Computed values

- reaction RuS3(g) + e⁻ → RuS2⁺(g, rearranged) + S⁻(g) + e⁻: CCSD(T)//ωB97X-D3(BJ) (remark: not checked against measurements; some of this molecule's thresholds have a large triples correction) thermochemical threshold energy at 0 K 10.26 eV
- In-Ga-O in the amorphous phase (In:Ga at. ratio 3:1), O atom (bonded to 3 In and 1 Ga; 2.93 Å from the defect) at interstitial H (charge -1; as a hydroxyl; nearest metals In at 2.6 Å, Ga at 2.8 Å, Ga at 2.8 Å, In at 2.9 Å and Ga at 3.0 Å): HSE06 on r²SCAN geometries (remark: such values missed their lab check; a learned potential made the glass; it may ionize in a larger cell; metals trap two of the electrons, and in HSE06 such forms are almost never as stable as charge +1) quadrupole coupling C_Q of ¹⁷O 2.28 MHz
- Si2ON2 (Cmc21), Pd on Si's site, with the pure elements as reservoirs: r²SCAN with HSE06 band edges (remark: not converged with the cell's size; not checked against measurements) formation energy with Fermi level in mid gap 8.37 eV, most stable charge with Fermi level in mid gap -1 e
- isolated Be⁰–Ru⁰ atom pair, lowest-energy electronic state found: scalar-relativistic r²SCAN highest occupied orbital energy (0.4 Å apart) -5.58 eV, highest occupied orbital energy (0.45 Å apart) -5.26 eV, highest occupied orbital energy (0.5 Å apart) -4.98 eV, highest occupied orbital energy (0.6 Å apart) -4.63 eV, highest occupied orbital energy (0.7 Å apart) -4.39 eV, highest occupied orbital energy (0.8 Å apart) -4.16 eV
- gas-phase dissociation GaMe2(O2CH) → GaMe(O2CH) + CH3: B2GP-PLYP-D3(BJ)//ωB97X-D3(BJ) (remark: not checked against measurements) bond dissociation energy at 0 K 3.30 eV
- cobalt disilicide (Fm-3m, #225), palladium interstitial defect: DFT (PBEsol) (remark: not checked against measurements) formation energy relative to that of Pd's most stable site (extreme Co-rich limit, where a native defect costs no energy) 0.51 eV, formation energy relative to that of Pd's most stable site (extreme Si-rich limit, where a native defect costs no energy) 1.36 eV, formation energy relative to that of Pd's most stable site (chemical potentials midway between their two extremes) 0.93 eV
- initially clean Cu(111) after adsorption of 1.5 S atoms per nm², reaction 1/2 S2(g) → S(surface), cell area 0.66 nm²: r²SCAN+rVV10 (remark: this method missed its lab check) mean reaction energy (from zero up to this coverage) -2.29 eV
- Pca2₁ Hf0.5Zr0.5O2 with 12.5% In on cation sites, compensated by vacancies on 3.12% of O sites, fully relaxed, one Hf14Zr14In4O62 SQS, uniform switching through the tetragonal P4_2/nmc structure: DFT (PBEsol) (remark: not checked against measurements; the tetragonal structure is distorted) switching barrier 27.6 meV per formula unit, energy of the reversed state relative to the start, with the dopants left in place 8.6 meV per formula unit, spontaneous polarization (half the charge switched along c) 42.6 μC/cm²
- gaseous AgS, name: silver monosulfide: CCSD(T)//ωB97X-D3(BJ) (remark: not checked against measurements) vertical ionization energy 8.43 eV, adiabatic ionization energy 8.38 eV, vertical electron affinity 2.03 eV, adiabatic electron affinity 2.04 eV, anion vertical detachment energy 2.05 eV
- clean Si(001)-(2×1) with one subsurface P atom just below the reaction site, reaction SiH4(g) → SiH3* + H* (dissociative adsorption) at the two atoms of one dimer (bare Si and bare Si), surface supercell of 2.36 nm²: r²SCAN+rVV10 zero-point correction to the activation barrier (from the adsorbed state) -0.01 eV, zero-point correction to the transition-state energy (relative to the separated reactants) 0.03 eV, zero-point correction to the adsorption energy before reaction 0.04 eV, zero-point correction to the reaction energy (from the separated reactants to the product) 0.06 eV
- cubic aluminium arsenide, oxygen interstitial defect, charge-neutral: DFT (r2SCAN) (remark: rough, as an atom is too loosely held to be harmonic) on-site force constant of O (softest direction) 0.4 eV/Å², on-site force constant of O (intermediate direction) 3.3 eV/Å², on-site force constant of O (stiffest direction) 48.7 eV/Å²
- the reaction 6 Al(CH3CH(CH2)CH3)3(g) + 1/2 [ScI3]2(g) → Al3Sc(s) + 3 Al(CH3CH(CH2)CH3)2I(g) + 12 CH3C(CH2)CH3(g) + 6 H2(g): RPBE//rev-vdW-DF2 (remark: this method missed its lab check, putting depositions too far uphill) electronic reaction energy 5.28 eV, reaction free energy with each gas at 1 bar (200 °C) -6.69 eV, reaction free energy with each gas at 1 bar (300 °C) -8.82 eV, reaction free energy with each gas at 1 bar (400 °C) -10.96 eV
- H2O adsorbed at the bare (1-102) face of α-Al2O3, 0.82 intact molecules per nm²: r²SCAN+rVV10 net Bader charge on the adsorbate -0.06 e, vacuum level shift on adsorption -0.34 eV
- step in which adsorbed CH3OH and adsorbed F react to give adsorbed CH3O and adsorbed HF on Ir(211): optB88-vdW//rev-vdW-DF2 (remark: not checked against measurements) reaction energy (each species adsorbed separately) 0.09 eV
- gaseous TaMeCl3⁻, triplet, anion of: trichloro(methyl)tantalum: B2GP-PLYP-D3(BJ)//ωB97X-D3(BJ) (remark: the singlet is spin-contaminated, so the true gap may differ much; a ground state's spin is unsure) electronic energy of the singlet relative to the triplet 0.08 eV
- Sn on W's site in free-standing monolayer 2H-WSe2: r²SCAN+rVV10 + spin-orbit coupling (remark: such values missed their lab check) transition level above valence band (+1/0) -0.09 eV, transition level below conduction band (+1/0) 1.51 eV, transition level relative to the vacuum level (+1/0) -5.18 eV, transition level above valence band (0/-1) 0.68 eV, transition level below conduction band (0/-1) 0.73 eV, transition level relative to the vacuum level (0/-1) -4.41 eV
- bare (110) face of molybdenum, reaction C5H14NSi* + H2 → SiMe3(NMe2) + H* at a full inhibitor layer of (dimethylamino)trimethylsilane (bound by SiMe3(NMe2) → SiC5H14N* + ½ H2; 2.0 per nm²), supercell area of 1.54 nm²: r²SCAN+rVV10 (remark: this method missed its lab check on layers' densities and losses) activation barrier (from the adsorbed state) 0.20 eV, transition-state energy (relative to the separated reactants) -0.03 eV, largest barrier from a minimum on the path itself 1.32 eV, reaction energy (from the separated reactants to the adsorbed products) -0.59 eV, reaction energy (from the separated reactants to the separated products) 0.46 eV, desorption energy of the gaseous product 1.05 eV
- clean NiSi(010) (Pnma setting, b the shortest axis), surface Ni atom (bonded to 4 Si, and to Cl of the adsorbate; 0.1 Å above the adsorbate-free surface's top heavy atom) beside reacted Si2Cl6 (split into Cl4Si2 (on Ni and Si) and 2 × Cl (on Si)), adsorption density 0.89 nm⁻²: RPBE ΔSCF on r²SCAN+rVV10 geometries (remark: its lab check passed, but had no case like this; the thin slab distorts; the surface is metastable, as it has a lower form; its calibration, in a metal, may not carry over; other products may be lower) core-level Ni 2p3/2 binding energy (from the Fermi level, calibrated to one measured line) 852.79 eV
- hydroxylated monoclinic HfO2(-111), with 2.3 terminal OH and 2.3 bridging OH per nm², band of the C-H stretch of CH bonded to two C (5 modes per cell) at the reacting site after the step OH* + aniline → NHPh* + H2O, 1.3 nm² cell: r²SCAN+rVV10 (remark: not checked against measurements; the product may have lower forms) infrared intensity (per cell, field normal to the surface) 7.2 km/mol
- the gas-phase dissociative ionization e⁻ + Si(SiCl3)Cl → SiCl + SiCl3⁺ + 2 e⁻: B2GP-PLYP-D3(BJ)//ωB97X-D3(BJ) (remark: not checked against measurements) thermochemical threshold energy at 0 K 10.37 eV
- HF-assisted hydrolysis of the Si-Cl bond of SiH(SiH3)2-Cl (cluster model of halogen-etched Si) in water, with 3 extra explicit water molecules and 1 M etchant, via an associative route: LC-ωPBE-D3(BJ)/SMD//B3LYP-D4 (remark: this method missed its lab check; rough, as its top isn't a saddle) Gibbs energy barrier at 25 °C (largest rise from the reactants or any minimum reached first) 36.7 kJ/mol, log10 of the Eyring rate per bond in s⁻¹ (25 °C, 1 mol/L of etchant) 6.4
- gas-phase dissociative electron attachment e⁻ + AsH2Et → AsH2 + C2H5⁻: CCSD(T)//ωB97X-D3(BJ) (remark: not checked against measurements) thermochemical threshold energy at 0 K 2.77 eV
- extra Al atom adsorbed on the terminating Al/Zr layer of CrB-type ZrAl(001), without surface reconstruction: DFT (r2SCAN) (remark: this method missed its lab check on pure metals' adatoms; may include the magnetism of the slab's underside; no saddle was resolved above the path's highest minimum; the saddle point is unconfirmed; uses lower magnetic states in which it wasn't relaxed; this ideal face wouldn't be stable in equilibrium) migration barrier (along [100]) 0.61 eV, migration barrier (across [100]) 1.93 eV
- atomic Cl adsorbed on a free sheet of graphene, 0.77/nm² coverage: RPBE-D3//r²SCAN+rVV10 (remark: not checked against measurements) adsorption energy (negative if bound) -0.93 eV, adsorption energy (against half a free Cl2 molecule) 0.37 eV
- wurtzite Al0.67Sc0.33N doped with 4.17% Lu on the cation sites, fully relaxed Al30Sc16Lu2N48 supercell, one special quasi-random structure: r²SCAN+rVV10 effective coordination number of Al 4.0, mean bond length of Al 1.910 Å, effective coordination number of Sc 4.0, mean bond length of Sc 2.079 Å, effective coordination number of Lu 4.1, mean bond length of Lu 2.163 Å
- calcium copper silicide (CaCu2Si2) (I4/mmm, #139), (100) single crystal, in-plane transport perpendicular to [010], fully diffuse surface scattering (p = 0): r²SCAN + a Boltzmann size-effect model (remark: not checked against measurements; its bulk resistivity comes from a calculation that missed its lab check) square-wire resistivity at 295 K (5 nm wide) 23.2 μΩ cm, square-wire resistivity at 295 K (10 nm wide) 15.3 μΩ cm, square-wire resistivity at 295 K (20 nm wide) 11.0 μΩ cm
- amorphous InGaZnO4 with a low mass density of 4.75 g cm⁻³, Zn atom (bonded to 4 O; 3.13 Å from the defect) at an O vacancy holding one H (charge +1; as H on metal; the missing O was bonded to 1 In, 1 Ga and 2 Zn; nearest metals Zn at 1.7 Å, Zn at 1.9 Å, Ga at 2.2 Å, In at 2.5 Å and Zn at 3.1 Å): HSE06 on r²SCAN geometries (remark: such values missed their lab check; a learned potential made the glass) quadrupole coupling C_Q of ⁶⁷Zn 32.4 MHz
- rutile SnO2 (P42/mnm), interstitial Mn, in the growth that favours it most, with chemical potentials relative to the elements of -1.28 eV for Mn: r²SCAN with HSE06 band edges (remark: a lower state may be missing; not checked against measurements) formation energy with Fermi level at valence band top (charge +2) -2.99 eV
- (001)-(2×1) surface of Si, clean away from the reaction site, reaction SnH2* → Sn* + H2(g) (elimination from an adsorbed fragment; the group's H leaves with one of its own H atoms) bridging neighbouring atoms of two dimers in one row (Si and Si), surface supercell of 2.36 nm²: RPBE//r²SCAN+rVV10 (remark: not checked against measurements; a state with two lone dangling bonds may have a lower, spin-polarized form) activation barrier 1.41 eV, reverse barrier (from the adsorbed products) 1.56 eV
- amorphous AlF3, reaction AlH3* → Al vacancy + AlH3(g) at a top Al atom (originally bonded to 5 F), 1.39 nm² cell: HSE06-D3(BJ)//r²SCAN+rVV10 (remark: not checked against measurements; a state may be metastable; one site of one small amorphous model) desorption energy of the etch product 3.03 eV
- amorphous In-Ga-Zn-O (In:Ga:Zn = 2:1:2), O atom (bonded to 1 Ga and 3 Zn; 3.67 Å from the defect) at interstitial H (charge +1; as a hydroxyl; nearest metals Zn at 2.5 Å, Zn at 2.5 Å, Zn at 2.5 Å, In at 2.6 Å and In at 2.7 Å): DFT (r2SCAN) (remark: such values missed their lab check; a learned potential made the glass; the structure isn't a minimum in HSE06) quadrupole coupling C_Q of ¹⁷O 2.74 MHz, field-gradient asymmetry η 0.72
- Mo(CO)2(ads) → Mo(CO)(ads) + CO(ads) on Si-terminated t-MoSi2(112): optB88-vdW//rev-vdW-DF2 (remark: the same calculation in rev-vdW-DF2 missed its lab check) activation barrier from the adsorbed reactant 1.56 eV